Computed values

1. SnSi3Ge4 in Pmm2, orthorhombic: PBE0@PBE (remark: doubtful: the step to a band edge, which was taken from another method's bands, may not hold here) computed minimum direct energy gap 1.554 eV